DFT results

At the r2SCAN level, YScCu2Ge2 (P3m1) (on the lattice of YScAu2Ge2) (remark: without LO-TO splitting) shows an ω_max(Γ) of 223 cm-1.
According to r2SCAN, Na2La4Ta2S11O (P1) (at 4.5 GPa) (remark: without LO-TO splitting) has an ω_max(Γ) of 643 cm-1.